Simulation summary

CH₂CH₂OH on the Ir(111) surface at a hexafluoroacetylacetonate precoverage of 1.9 nm⁻² (1.61 nm² cell, hfac: hexafluoroacetylacetonate) was studied in optB88-vdW//rev-vdW-DF2 (remark: the same calculation in rev-vdW-DF2 missed its lab check on clean surfaces), where its formation energy (gas-phase references: CH₄, H₂O, H₂) equals 1.04 eV. Within RPBE//rev-vdW-DF2, the SiH₂Cl₂* → SiH₂Cl* + Cl* step on Ni/Si-terminated NiSi(111) carrying 1.9 preadsorbed N,N'-dimethylacetamidinate (Me-amd) ligands per nm² (1.54 nm² cell, Me-amd: N,N'-dimethylacetamidinate) (remark: the layer rearranges into a higher form than its reference, and a lower one may exist; the search may have missed a lower arrangement of the layer; getting through the layer probably has a higher barrier; an earlier saddle may be higher) is found to have an E_a of the reverse step, with the products adsorbed apart as the reference of 2.30 eV. an As dangling bond (backed by one As, one Ga and one In) with added S near the interface of Al₂O₃ on As-terminated In₀.₅Ga₀.₅As(001) (d = 0.9 Å into In₀.₅Ga₀.₅As, interface 1: upper As-term. In₀.₅Ga₀.₅As(001)/Al₂O₃) was studied in HSE (remark: one site in one model; the passivant also bonds to other atoms), where its total spin magnetisation in charge state -1 equals 0.00 Bohr magnetons, its d(S–As), shortest bond of the S atom, q = -1 equals 2.270 angstrom and its IAO atomic charge of S for the defect in charge state -1 equals -0.30 e. Within rev-vdW-DF2, the band of the bend of OH bonded to two Hf (the 3rd highest in wavenumber of 7 such; 2 modes per cell) at the reacting site before the step O-H* + O-Hf(OH)3* → (O)2Hf(OH)2* + H2O (earlier: HfCl4 binds at O-H and loses Cl as HCl, then H2O replaces the grafted group's Cl with OH, releasing HCl (three times)) on hydroxylated (1̄11)-oriented monoclinic HfO₂ surface with 2.3 × 10¹⁴ terminal and 2.3 × 10¹⁴ bridging OH per cm² (simulation cell of 1.3 nm²) (remark: not checked against measurements) is found to have an infrared band strength per cell for out-of-plane polarisation of 80 km/mol. Au on the Ga site in gallium nitride (GaN) (-2 charge state, 1 × 10²⁰ defects per cm³, excluding scattering by free carriers, isotropic average) was studied in r2SCAN + T-matrix and Boltzmann transport (remark: this method missed its lab check on dopants that give free carriers; the defect's scattering is probably a little low), where its κ_ph at T = 200 K equals 89.5 W/m-K, its κ_ph at T = 400 K equals 59.8 W/m-K and its κ_ph at T = 600 K equals 46.9 W/m-K. H₃PO₄-induced splitting of Al(OH)F(H₂O)-NHAl(OH)₂(H₂O) (AlN model cluster) at its Al–N bond under aqueous conditions (microsolvated by 3 extra waters, 1 mol/L etchant, metal binds the entering ligand first) was studied in ωB97M-V/SMD//B3LYP-D4 (remark: this method missed its lab check; no saddle was found, so a constrained structure stands in for it; includes the metal's uptake of water; the metal may hold too few waters; forms with a further bridge, which can be much lower, were left out), where its ΔE(TS2, Al–N cleavage) relative to separated reactants equals -75.9 kJ mol⁻¹. the gas-phase protolysis MoH2(EtCp)2 + N2H4 → MoH2(NH2NH)(EtCp) + EtCpH (EtCpH: 1-ethylcyclopentadiene) was studied in transition-state theory with Eckart tunneling on ωB97M-V//ωB97X-D3(BJ) (remark: this method missed its lab check on rates), where its log₁₀ of the second-order rate constant (cm³ molecule⁻¹ s⁻¹) in the infinite-pressure limit at 100 °C equals -37.7, its log₁₀ of the second-order rate constant (cm³ molecule⁻¹ s⁻¹) in the infinite-pressure limit at 200 °C equals -33.0, its log₁₀ of the second-order rate constant (cm³ molecule⁻¹ s⁻¹) in the infinite-pressure limit at 300 °C equals -29.8 and its log₁₀ of the second-order rate constant (cm³ molecule⁻¹ s⁻¹) in the infinite-pressure limit at 400 °C equals -27.6. an Ir adatom on Pd(111) was studied in RPBE (remark: the same calculation in r2SCAN+rVV10 missed its lab check on barriers; the slab's magnetism may be an artefact), where its minimum activation energy for surface diffusion by hopping equals 0.108 eV. Within GGA-PBEsol, layered hexagonal AlN co-doped with 8.33 cat% Mg and 8.33 cat% Ti, held flat (epitaxially strained to the (0001) plane of the wurtzite phase at -1% biaxial strain, single Al₄₀Mg₄Ti₄N₄₈ SQS) (remark: not checked against measurements) is found to have an energy relative to the wz film of 357.1 meV per formula unit. Within a collision-limit estimate on ωB97M-V//PBE0-D3(BJ), the gas-phase reaction AlMeCl2 → AlMeCl + Cl (remark: not checked against measurements) is found to have a log₁₀ of the upper-bound high-pressure-limit rate coefficient in s⁻¹ at 200 °C of -39.0, a log₁₀ of the upper-bound high-pressure-limit rate coefficient in s⁻¹ at 300 °C of -29.3 and a log₁₀ of the upper-bound high-pressure-limit rate coefficient in s⁻¹ at 400 °C of -22.5. substitutional Si on an Hf site near the amorphous HfO₂/amorphous In₃GaZn₂O₈ interface (z = 2.5 Å into a-HfO₂ (z = 0 at interface 1), bonding neighbors: 8 O) was studied in HSE (remark: one site in one model; involves a charge at which the stack's own anions bond to each other; not converged with the cell's size; this method missed its lab check), where its spacing of the (q/q−1) and (q+1/q) charge transition levels, U_eff = ε(q/q−1) − ε(q+1/q), at q = +3 equals -0.22 eV, its spacing of the (q/q−1) and (q+1/q) charge transition levels, U_eff = ε(q/q−1) − ε(q+1/q), at q = +2 equals 1.26 eV and its spacing of the (q/q−1) and (q+1/q) charge transition levels, U_eff = ε(q/q−1) − ε(q+1/q), at q = +1 equals -0.67 eV. A complex of Ag on the Zn site and N on the O site in zinc oxide (ZnO) (charge +3, spin 1/2, about Cs symmetry, nucleus: Ag with 2 O at 2.00 Å and 1 N at 2.04 Å, part of the defect, 2.04 Å from the atom with the most spin) was studied in DD-PBE0 on HSE06 geometries (remark: transition-metal guests' couplings missed their lab check; the orbital term is left out, and may be large), where its isotropic hyperfine coupling constant of ¹⁰⁷Ag equals -6.91 MHz and its silver-107 anisotropic hyperfine interaction parameter b (with A∥ = a + 2b) equals 5.76 MHz.